DFT results

C [Fd-3m], Os on C's site, charge -1, spin 1/2, about C3v symmetry, nucleus: Os with 12 C at 1.82 to 2.59 Å, part of the defect and with the most spin | DFT-HSE06 (remark: transition-metal guests' couplings missed their lab check; much of the isotropic part may be the PAW potential's error; the PAW potential made test molecules' isotropic parts too large; the orbital term is left out, and may be large; the isotropic part lacks core polarization; in a test radical the isotropic part was over 25% off the all-electron value) | principal ¹⁸⁹Os hyperfine coupling constant (smallest in magnitude) -163 MHz | principal Os-189 HFCC of intermediate magnitude -163 MHz | ¹⁸⁹Os HFC tensor eigenvalue with the largest absolute value 342 MHz